O_{i} in cubic AlP (net charge -2 per defect, number density 1 x 10^20/cm^3, scattering by free charge carriers excluded) was studied in HSE06 (partly with r²SCAN force constants) + T-matrix and Boltzmann transport (remark: the same calculation in r2SCAN missed its lab check on dopants that give free carriers; the defect's scattering is probably a little low), where its defect contribution to the mean phonon scattering rate at 1 THz equals 0.21 ns⁻¹, its defect contribution to the mean phonon scattering rate at 1.5 THz equals 1.2 ns⁻¹, its defect contribution to the mean phonon scattering rate at 2 THz equals 4.4 ns⁻¹, its defect contribution to the mean phonon scattering rate at 3 THz equals 39 ns⁻¹, its defect contribution to the mean phonon scattering rate at 4 THz equals 130 ns⁻¹ and its defect contribution to the mean phonon scattering rate at 6 THz equals 100 ns⁻¹. Ca_{Zn} in wurtzite ZnO (P63mc) (uncharged defects, concentration 1×10^20 cm^-3) was studied in PBEsol (partly with r²SCAN force constants) + T-matrix and Boltzmann transport (remark: the same calculation in r2SCAN missed its lab check), where its defect contribution to the mean phonon scattering rate at 1.5 THz equals 3.6 ns⁻¹, its defect contribution to the mean phonon scattering rate at 2 THz equals 16 ns⁻¹, its defect contribution to the mean phonon scattering rate at 3 THz equals 23 ns⁻¹ and its defect contribution to the mean phonon scattering rate at 4 THz equals 13 ns⁻¹.